Crystal & Symmetry & observed & Functional & Result \\
\hline
NiRh$_4$Si$_2$ & R$\bar{3}$m & - & r2SCAN & net magnetization 0.2 Bohr magnetons per atom \\
(111)-oriented ErNiO$_3$ surface & Pnma & - & r2SCAN & surface energy γ 1.6 J/m^2 \\
BaNi$_2$O$_8$Pr$_3$ & Amm2 & - & r2SCAN+U & formation energy from the elements -2.8 eV/atom \\
B$_2$FeMn$_2$ & P4/mbm & - & PBEsol+DMFT at 600 K with a fixed double counting & magnetic-ion PDOS normalized to the total DOS at the poorer DMFT gap edge (0 when the gap is absent or determined by a wide band) 0.00 % \\
SrSn3Te4 & P4/mmm & - & r2SCAN+rVV10 & formation energy from the elements -0.7 eV/atom \\
Sr6ZrSe8 & Fm-3m & - & r2SCAN+rVV10 & density 4.43 g/cm3; E$_{compound}$ − E$_{competing}$ phases 21 meV/atom; crystal binding energy relative to isolated atoms 4.82 eV/atom \\
hausmannite (Mn$_3$O$_4$) & - & density 4.856 g/cm³ (hausmannite, natural mineral, specific gravity), cohesive energy 3226.6 kJ/mol (298.15 K, atomisation enthalpy at 298 K) & r2SCAN & density 4.88 g/cm3; E$_{compound}$ − E$_{competing}$ phases -55 meV/atom; crystal binding energy relative to isolated atoms 5.09 eV/atom \\
cubic AlO$_4$V$_2$ & - & - & r2SCAN & shear modulus μ 91 GPa; modulus of elasticity 239 GPa \\